1. tetragonal LiGaAl2As2Se2 (space group P-4m2, tetragonal), carriers: holes: PBEsol, with the gap widened to HSE06's electronic dielectric constant with a scissor shift to the HSE06 band gap 6.4, static dielectric constant ε0 with a scissor correction to the HSE06 gap 8.9